DFT results

With DFT (r2SCAN), we obtain for an O atom (bonded to 3 In and 1 Ga; 3.17 Å from the defect) at an O vacancy holding one H (charge +1; as H on metal; the missing O was bonded to 2 In and 1 Zn; nearest metals In at 1.8 Å, Zn at 1.9 Å, In at 2.1 Å, In at 3.3 Å and Zn at 3.4 Å) in amorphous multicomponent oxide with In, Ga and Zn cations in a mole ratio of 3:1:1 (remark: such values missed their lab check; a learned potential made the glass; includes a lasting rearrangement of the glass; the sign means little, as η is near 1) a ¹⁷O C_Q of -0.83 MHz and a quadrupolar asymmetry of 1.